First-principles data

Hf$_{3}$Zr$_{3}$GeBi$_{2}$ (No. 174), 1 + 1 superlattice
functional: GAM
remark: doubtful: it relaxed to a cell whose proportions differ from the given one's by over 8%
DOS within ~0.4 eV of E$_{F}$: 0.768 states/eV per atom

PrFeGe$_{2}$ (No. 63)
functional: r²SCAN
DOS within ~0.4 eV of E$_{F}$: 1.192 states/eV per atom
spin polarisation near the Fermi level: 61.31 %
maximum site-projected spin moment: 2.820 μ_B

Mn (No. 191)
functional: OFR2
DOS within ~0.4 eV of E$_{F}$: 1.197 states/eV per atom

MgAlB$_{4}$ (No. 191), 1 + 1 superlattice
functional: PBEsol
DOS within ~0.4 eV of E$_{F}$: 0.117 states/eV per atom

CaLaGa$_{4}$ (No. 216)
functional: rev-vdW-DF2
DOS within ~0.4 eV of E$_{F}$: 0.549 states/eV per atom

Nb$_{2}$Co$_{3}$Ge (No. 194)
functional: r²SCAN
DOS within ~0.4 eV of E$_{F}$: 1.098 states/eV per atom

AuIn$_{2}$ (No. 194)
functional: HSE06
DOS within ~0.4 eV of E$_{F}$: 0.290 states/eV per atom

Cr$_{3}$Sn (No. 223)
functional: r2SCAN+rVV10
DOS within ~0.4 eV of E$_{F}$: 0.895 states/eV per atom

KFeO$_{3}$ (No. 221)
functional: vdW-DF-C09
DOS within ~0.4 eV of E$_{F}$: 0.476 states/eV per atom
spin polarisation near the Fermi level: -27.51 %
maximum site-projected spin moment: 2.555 μ_B

Zr$_{3}$Sn (No. 194)
functional: LDA
DOS within ~0.4 eV of E$_{F}$: 1.006 states/eV per atom

Ba$_{2}$MgCu$_{3}$P$_{4}$ (No. 115)
functional: PBEsol
DOS within ~0.4 eV of E$_{F}$: 0.210 states/eV per atom

ordered Ba$_{0.5}$Sr$_{0.5}$NiZnSi$_{2}$ (No. 21)
functional: PBEsol
DOS within ~0.4 eV of E$_{F}$: 0.498 states/eV per atom

gamma′-NbCo$_{3}$
functional: HSE06
DOS within ~0.4 eV of E$_{F}$: 0.429 states/eV per atom

BaLaLuO$_{2}$ (No. 59), 2 + 2 superlattice
functional: PBEsol
DOS within ~0.4 eV of E$_{F}$: 0.840 states/eV per atom

Ni$_{4}$SnBiSb$_{2}$ (No. 25), 1 + 1 superlattice
functional: rSCAN
DOS within ~0.4 eV of E$_{F}$: 0.514 states/eV per atom

VCrB$_{2}$ (No. 12), 2 + 2 superlattice
functional: BEEF-vdW
DOS within ~0.4 eV of E$_{F}$: 0.574 states/eV per atom